First-principles data

| crystal | case | method | remark | result |
|---|---|---|---|---|
| Si-terminated NiSi₂(111) slab with Cu substituted at one Si site 4.6 Å below the surface | - | r²SCAN+rVV10 on rescaled rev-vdW-DF2 geometries | the same calculation in rev-vdW-DF2 missed its lab check on pure metals | substitution energy (Cu taken from solid Cu, Si returned to solid Si) -0.27 eV |
| O-precovered Ru(0001) (0.25 ML, hcp sites, 2×2) | surface Ru atom (bonded to H and 9 Ru; 1.2 Å below the adsorbate-free surface's top heavy atom; one of 2 alike) beside intact adsorbed SiMe3(NEt2), coverage 0.99 per nm² | r²SCAN on r²SCAN+rVV10 geometries | - | Bader charge of Ru (ground state) 0.01 e; Bader charge of Ru (with the core hole, counting its charge) -0.26 e |